First-principles data

Formula & Case & Method & Remark & ⁷¹Ga quadrupole coupling constant (C_Q) [MHz] \\
\hline
low-density non-crystalline InGaZnO4 (mass density 4.75 g/cm³) & Ga atom (bonded to 4 O at 1.85 to 1.88 Å) (the lower in coupling of 2 such), sample 6, generated by quenching, no defect introduced & LAK on r²SCAN geometries & such values missed their lab check; a learned potential made the glass & 10.0 \\